Computed values

r²SCAN run on amorphous 1:2:1 indium-gallium-zinc oxide, O atom (bonded to 2 In, 1 Ga and 1 Zn; 2.91 Å from the defect) at an O vacancy holding two H (charge +2; as one H on metal and a hydroxyl; the missing O was bonded to 1 Ga and 3 Zn; nearest metals Zn at 1.8 Å, Zn at 1.9 Å, Zn at 2.1 Å, Ga at 2.4 Å and In at 3.4 Å) (remark: such values missed their lab check; a learned potential made the glass) finished: electric quadrupole coupling constant C_Q of the O-17 nucleus = 2.68 MHz, quadrupolar asymmetry parameter ηQ = 0.80
HSE06 on r2SCAN geometries run on amorphous 1:3:6 indium-gallium-zinc oxide, O atom (bonded to 1 In, 1 Ga and 1 Zn; 3.77 Å from the defect) at an O vacancy holding one H (charge +1; as H on metal; the missing O was bonded to 2 In, 1 Ga and 1 Zn; nearest metals In at 1.8 Å, Zn at 2.2 Å, Ga at 2.2 Å, In at 2.5 Å and Zn at 3.4 Å) (remark: such values missed their lab check; a learned potential made the glass; includes a lasting rearrangement of the glass) finished: electric quadrupole coupling constant C_Q of the O-17 nucleus = 6.69 MHz
HSE06 on r2SCAN geometries run on amorphous 10:1:1 indium-gallium-zinc oxide, O atom (bonded to 4 In; 2.63 Å from the defect) at an O vacancy (charge +2; the missing O was bonded to 4 In; nearest metals In at 2.3 Å, In at 2.4 Å, In at 2.4 Å, In at 2.8 Å and In at 3.4 Å) (remark: such values missed their lab check; a learned potential made the glass) finished: electric quadrupole coupling constant C_Q of the O-17 nucleus = 3.80 MHz
LAK on r2SCAN geometries run on amorphous 3:2:1 indium-gallium-zinc oxide, O atom (bonded to 2 In, 1 Ga and 1 Zn; 3.24 Å from the defect) at an O vacancy holding one H (charge -1; as H on metal; the missing O was bonded to 3 In and 1 Ga; nearest metals Ga at 2.0 Å, In at 2.3 Å, In at 2.3 Å, In at 2.8 Å and Zn at 3.5 Å) (remark: such values missed their lab check; a learned potential made the glass; it may ionize in a larger cell; metals trap two of the electrons, and in HSE06 such forms are almost never as stable as charge +1; includes a lasting rearrangement of the glass) finished: electric quadrupole coupling constant C_Q of the O-17 nucleus = -3.62 MHz
LAK on r2SCAN geometries run on amorphous 2:1:3 indium-gallium-zinc oxide, O atom (bonded to 1 In, 1 Ga and 2 Zn; 3.90 Å from the defect) at an O vacancy (charge +2; the missing O was bonded to 2 In and 2 Zn; nearest metals Zn at 2.5 Å, Zn at 2.5 Å, In at 2.5 Å, In at 3.0 Å and Zn at 3.1 Å) (remark: such values missed their lab check; a learned potential made the glass) finished: electric quadrupole coupling constant C_Q of the O-17 nucleus = -1.96 MHz
r²SCAN run on amorphous 2:1:1 indium-gallium-zinc oxide, O atom (bonded to 3 In and 1 Zn; 3.09 Å from the defect) at interstitial H (charge -1; as H on metal; nearest metals In at 1.7 Å, Zn at 2.3 Å, Ga at 3.0 Å, In at 3.4 Å and In at 3.4 Å) (remark: such values missed their lab check; a learned potential made the glass; usually not the lowest form at this charge) finished: electric quadrupole coupling constant C_Q of the O-17 nucleus = -2.38 MHz, quadrupolar asymmetry parameter ηQ = 0.64
r²SCAN run on amorphous 4:2:3 indium-gallium-zinc oxide, O atom (neighbours Zn at 1.94 Å (which has 4 O), Ga at 1.99 Å (5 O), In at 2.06 Å (5 O); 2.38 Å from the defect) at an O vacancy holding one H (charge -1; as H on metal; the missing O was bonded to 3 In and 1 Zn; nearest metals In at 2.2 Å, In at 2.2 Å, Zn at 2.3 Å, In at 2.3 Å and Ga at 3.2 Å) (remark: such values missed their lab check; a learned potential made the glass; it may ionize in a larger cell; metals trap two of the electrons, and in HSE06 such forms are almost never as stable as charge +1; the sign means little, as η is near 1) finished: electric quadrupole coupling constant C_Q of the O-17 nucleus = 4.33 MHz, quadrupolar asymmetry parameter ηQ = 0.93
LAK on r2SCAN geometries run on low-density a-InGaZnO4 model with ρ = 4.75 g·cm⁻³, O atom (bonded to 1 Ga and 2 Zn; 2.79 Å from the defect) at interstitial H (charge -1; as H on metal; nearest metals Ga at 1.6 Å, Zn at 2.4 Å, Ga at 3.3 Å, Zn at 3.4 Å and Zn at 3.5 Å) (remark: such values missed their lab check; a learned potential made the glass; usually not the lowest form at this charge) finished: electric quadrupole coupling constant C_Q of the O-17 nucleus = 3.73 MHz
r2SCAN with semicore states run on amorphous In-Ga-Zn oxide (In:Ga:Zn = 5:1:3), O atom (bonded to 2 In, 1 Ga and 1 Zn at 1.85 to 2.23 Å), defect-free, quenched sample 1 (remark: such values missed their lab check; a learned potential made the glass) finished: electric quadrupole coupling constant C_Q of the O-17 nucleus = 2.97 MHz
r²SCAN run on In-Zn-O in the amorphous phase (In:Zn at. ratio 1:3), O atom (bonded to 1 In and 3 Zn; 2.46 Å from the defect) at an O vacancy holding two H (charge +2; as one H on metal and a hydroxyl; the missing O was bonded to 3 In and 1 Zn; nearest metals Zn at 2.1 Å, In at 2.1 Å, In at 2.2 Å, In at 2.7 Å and Zn at 2.8 Å) (remark: such values missed their lab check; a learned potential made the glass) finished: electric quadrupole coupling constant C_Q of the O-17 nucleus = 1.41 MHz, quadrupolar asymmetry parameter ηQ = 0.82
LAK on r2SCAN geometries run on In-Ga-O in the amorphous phase (In:Ga at. ratio 3:1), O atom (bonded to 3 In and 1 Ga; 3.01 Å from the defect) at interstitial H (charge +1; as a hydroxyl; nearest metals In at 2.5 Å, In at 2.7 Å, In at 2.7 Å, Ga at 2.8 Å and Ga at 2.9 Å) (remark: such values missed their lab check; a learned potential made the glass; includes a lasting rearrangement of the glass) finished: electric quadrupole coupling constant C_Q of the O-17 nucleus = 2.60 MHz
r2SCAN with semicore states run on amorphous 3:1:2 indium-gallium-zinc oxide, O atom (bonded to 3 In and 1 Zn at 2.07 to 2.30 Å), defect-free, quenched sample 3 (remark: such values missed their lab check; a learned potential made the glass; the sign means little, as η is near 1) finished: electric quadrupole coupling constant C_Q of the O-17 nucleus = -2.30 MHz